Computed values

gaseous Pd(allyl)F, name: (allyl)fluoropalladium / binary-encounter-Bethe (BEB) theory on G0W0 levels//ωB97X-D3(BJ) (remark: not checked against measurements) / ionization rate constant Kiz for Maxwellian electrons at Te = 2 eV: 3.9e-16 m³/s / ionization rate constant Kiz for Maxwellian electrons at Te = 3 eV: 3.1e-15 m³/s / ionization rate constant Kiz for Maxwellian electrons at Te = 5 eV: 2e-14 m³/s / ionization rate constant Kiz for Maxwellian electrons at Te = 10 eV: 1e-13 m³/s
gaseous Si(OMe)3(dmp), name: (3-dimethylaminopropyl)trimethoxysilane / binary-encounter-Bethe (BEB) theory on G0W0 levels//ωB97X-D3(BJ) (remark: not checked against measurements) / ionization rate constant Kiz for Maxwellian electrons at Te = 2 eV: 7.8e-16 m³/s / ionization rate constant Kiz for Maxwellian electrons at Te = 3 eV: 6.3e-15 m³/s / ionization rate constant Kiz for Maxwellian electrons at Te = 5 eV: 4.3e-14 m³/s / ionization rate constant Kiz for Maxwellian electrons at Te = 10 eV: 2.3e-13 m³/s
gaseous Si(GeH3)(NMe2)3, name: tris(dimethylamino)(germyl)silane / binary-encounter-Bethe (BEB) theory on Hartree-Fock orbitals with an ωB97M-V threshold (remark: not checked against measurements) / ionization rate constant Kiz for Maxwellian electrons at Te = 2 eV: 9.2e-16 m³/s / ionization rate constant Kiz for Maxwellian electrons at Te = 3 eV: 6.5e-15 m³/s / ionization rate constant Kiz for Maxwellian electrons at Te = 5 eV: 4e-14 m³/s / ionization rate constant Kiz for Maxwellian electrons at Te = 10 eV: 2.1e-13 m³/s
gaseous Ga(NEtMe)3, name: tris(ethylmethylamido)gallium / binary-encounter-Bethe (BEB) theory on G0W0 levels//ωB97X-D3(BJ) (remark: not checked against measurements) / ionization rate constant Kiz for Maxwellian electrons at Te = 2 eV: 1.4e-15 m³/s / ionization rate constant Kiz for Maxwellian electrons at Te = 3 eV: 9.1e-15 m³/s / ionization rate constant Kiz for Maxwellian electrons at Te = 5 eV: 5.3e-14 m³/s / ionization rate constant Kiz for Maxwellian electrons at Te = 10 eV: 2.7e-13 m³/s
gaseous Ga(OH)2, name: dihydroxogallium / binary-encounter-Bethe (BEB) theory on G0W0 levels//ωB97X-D3(BJ) (remark: not checked against measurements) / ionization rate constant Kiz for Maxwellian electrons at Te = 2 eV: 1.9e-16 m³/s / ionization rate constant Kiz for Maxwellian electrons at Te = 3 eV: 1.4e-15 m³/s / ionization rate constant Kiz for Maxwellian electrons at Te = 5 eV: 9e-15 m³/s / ionization rate constant Kiz for Maxwellian electrons at Te = 10 eV: 4.7e-14 m³/s
gaseous Sc(SiMe3)Cl2, name: dichloro(trimethylsilyl)scandium / binary-encounter-Bethe (BEB) theory on G0W0 levels//ωB97X-D3(BJ) (remark: not checked against measurements) / ionization rate constant Kiz for Maxwellian electrons at Te = 2 eV: 7.8e-16 m³/s / ionization rate constant Kiz for Maxwellian electrons at Te = 3 eV: 6e-15 m³/s / ionization rate constant Kiz for Maxwellian electrons at Te = 5 eV: 3.7e-14 m³/s / ionization rate constant Kiz for Maxwellian electrons at Te = 10 eV: 1.8e-13 m³/s
gaseous Zn(CH2tBu)Cl, name: chloro(neopentyl)zinc / binary-encounter-Bethe (BEB) theory on G0W0 levels//ωB97X-D3(BJ) (remark: not checked against measurements) / ionization rate constant Kiz for Maxwellian electrons at Te = 2 eV: 3.8e-16 m³/s / ionization rate constant Kiz for Maxwellian electrons at Te = 3 eV: 3.5e-15 m³/s / ionization rate constant Kiz for Maxwellian electrons at Te = 5 eV: 2.5e-14 m³/s / ionization rate constant Kiz for Maxwellian electrons at Te = 10 eV: 1.4e-13 m³/s
gaseous TeH(CF3), name: hydrido(trifluoromethyl)tellurium / binary-encounter-Bethe (BEB) theory on G0W0 levels//ωB97X-D3(BJ) (remark: not checked against measurements) / ionization rate constant Kiz for Maxwellian electrons at Te = 2 eV: 3.4e-16 m³/s / ionization rate constant Kiz for Maxwellian electrons at Te = 3 eV: 2.3e-15 m³/s / ionization rate constant Kiz for Maxwellian electrons at Te = 5 eV: 1.4e-14 m³/s / ionization rate constant Kiz for Maxwellian electrons at Te = 10 eV: 6.7e-14 m³/s